Simulation summary

Sc2NiIn [P4/mmm], (110) surface, 11.2 Å film by LDA → density of states within about 0.2 eV of the Fermi energy 0.812 states/eV per atom
tetragonal V-W-Cr compound V5W2Cr [I4/mmm, tetragonal] by GGA-PBEsol → density of states within about 0.2 eV of the Fermi energy 1.098 states/eV per atom
CaAg2In [Fm-3m], (110) surface, 9.8 Å film by GGA-PBEsol → density of states within about 0.2 eV of the Fermi energy 0.485 states/eV per atom
hexagonal V4AuAsN2 (11-20) surface [P-6m2, hexagonal], film thickness 7.5 Å by optPBE-vdW → density of states within about 0.2 eV of the Fermi energy 0.773 states/eV per atom